First-principles data

Compound	Symmetry	Case	Functional	Remark	Quadrupole coupling eQVzz/h of ⁶⁹Ga [MHz]	Net spin on the atom (in its Voronoi cell) [electrons]
wurtzite GaN	P63mc	rhodium in an interstitial position (Rh_{i}), charge +1, spin 1, about C3v symmetry, nucleus: Ga with 4 N at 1.92 to 2.02 Å and 1 Rh at 2.60 Å, 2.6 Å from the atom with the most spin, mean of 3 alike	r2SCAN on HSE06 geometries	-	-17.8	-0.004
β-Ga2O3	C2/m	Be on Ga's site next to S on O's site, charge 0, spin 1/2, on the Ga site with 4 O at a mean 1.84 Å and the O site with 3 Ga at a mean 1.91 Å, about Cs symmetry, nucleus: Ga with 4 O at 1.83 to 1.87 Å, 3.25 Å from the atom with the most spin, mean of 2 alike	r2SCAN on HSE06 geometries	this charge is never the stable one	15.6	0.000